Computed values

| crystal | symmetry | system | functional | remark | result |
|---|---|---|---|---|---|
| YNiSi3 | Cmmm | (100) surface, 3.9 Å film | DFT-PBE | - | density of states within about 0.2 eV of the Fermi energy 0.595 states/eV per atom |
| CrB-type ZrNi | - | (010)-oriented surface, film 4.9 angstroms in thickness | DFT (r2SCAN) | - | density of states within about 0.2 eV of the Fermi energy 0.927 states/eV per atom |
| WCrGe₂Si₂ | No. 38 | - | DFT-PBE | doubtful | density of states within about 0.2 eV of the Fermi energy 0.172 states/eV per atom |
| ZrTaS2Se2 | Pm | sheet, 3 layers | DFT (LDA) | doubtful | density of states within about 0.2 eV of the Fermi energy 0.418 states/eV per atom |
| ordered ReSi₀.₅Ge₀.₅ | No. 4 | (001)-oriented surface, film 9.7 angstroms in thickness | DFT-PBEsol | - | density of states within about 0.2 eV of the Fermi energy 0.693 states/eV per atom |
| 3R-NbS2 | R3m | sheet, 2 layers | RPBE | - | density of states within about 0.2 eV of the Fermi energy 0.860 states/eV per atom |
| Pt2Se3Te | P3m1 | sheet, 1 layer | PBE+D3(BJ) | doubtful | density of states within about 0.2 eV of the Fermi energy 0.229 states/eV per atom |
| collapsed tetragonal CaFe₂As₂ | - | (100)-oriented surface, film 7.9 angstroms in thickness | DFT-PBEsol | doubtful | density of states within about 0.2 eV of the Fermi energy 1.156 states/eV per atom |
| WMo2 | P-3m1 | - | DFT (r2SCAN) | - | density of states within about 0.2 eV of the Fermi energy 0.495 states/eV per atom; average electron speed at the Fermi level 8.231 10⁵ m/s |
| B20 MnSi | - | (001)-oriented surface, film 4.5 angstroms in thickness | DFT-PBEsol | - | density of states within about 0.2 eV of the Fermi energy 0.644 states/eV per atom; spin polarization near the Fermi level -25.83 %; maximum spin magnetic moment on a single atom 2.740 μ_B |
| Ti₂NbN₃ | No. 71 | (001)-oriented surface, film 4.5 angstroms in thickness | DFT-PBE | - | density of states within about 0.2 eV of the Fermi energy 0.573 states/eV per atom |
| Ba-122 (BaFe₂As₂) | - | - | r2SCAN+rVV10 | - | density of states within about 0.2 eV of the Fermi energy 0.597 states/eV per atom |